First-principles data

Q: What does r2SCAN give for CaSi2 [I41/amd]?
A: The density is 2.602 g/cm3, the mean nearest-neighbour (NN) spacing is 2.555 Å, the cell parameter a is 4.262 Å, the c lattice constant is 13.52 Å and the minimum nearest-neighbour distance for Ca is 3.089 Å.
In experiments on CaSi2 (I41/amd), the density is 2.58 g/cm³ (α-ThSi2 type, high-pressure high-temperature synthesised form, X-ray diffraction) and a = 4.283, c = 13.53 Å (α-ThSi2 type).

Q: What does PET-OMat-S (machine-learned potential) give for GaAl2N3 [P3m1, trigonal] (+1% biaxial strain in the (11-20) plane)?
A: The cell volume per atom is 11.2 Å³/atom.

Task: estimate the r²SCANh result for CsNiCl3 [P63/mmc, hexagonal] (+2.4% uniaxial strain along [0001]).
Answer: magnetization M 0.40 μ_B/atom

Task: estimate the SCAN result for ordered WReS2.5Se1.5 [P3m1, trigonal].
Answer: near-Fermi-level density of states (DOS, window half-width ≈ 0.4 eV) 0.350 states/eV per atom